First-principles data

Calculations on Mn3Ge (space group Pm-3m) (on the lattice of Ni3Ge) with PET-OMat-S (machine-learned potential) (remark: without LO-TO splitting) yield a highest phonon wavenumber at q = 0 (without LO–TO splitting) of 328 cm⁻¹.